Simulation summary

According to HSE06@PBE, orthorhombic As4 Sr3 [Fdd2, No. 43] has a calculated band-gap energy of 1.10 eV.
According to DFT (PBEsol), cubic F1 Hf1 N1 [F-43m, No. 216] (-2.4% uniaxial strain along [111]) has a calculated band-gap energy of 3.88 eV.
As measured, GaP0.75As0.25 (alloy, F-43m) has a band gap of 2.12 eV (300 K, indirect, single-crystal epitaxial film, optical measurement). According to DFT (r2SCAN), tetragonal ordered GaP$_{0.75}$As$_{0.25}$ [I-42m, No. 121] has a calculated band-gap energy of 1.70 eV.
According to HSE06@PBE, orthorhombic N2 O1 Si2 [Cmc2$_1$, No. 36] has a calculated band-gap energy of 6.47 eV.
According to rSCAN, beta-Ge$_3$N$_4$ [P6$_3$/m, No. 176] has a calculated band-gap energy of 2.64 eV.
According to HSEsol, a sheet of SnBiSbSe4 has a calculated band-gap energy of 0.80 eV.
According to DFT-LDA, trigonal Cd1 Ge1 Sb2 Te5 [P3m1, No. 156] (-1.5% biaxial strain in the (0001) plane) has a calculated band-gap energy of 0.00 eV.
At the DFT-LDA level, rhombohedral Al1 Ga1 Hg1 O4 [R3m, No. 160] (+1.5% shear strain between [11-20] and [0001]) (remark: doubtful: the cells may differ in a second way, such as a distortion that only some of them made, so their differences needn't come from the stated change) shows a calculated band-gap energy of 0.83 eV.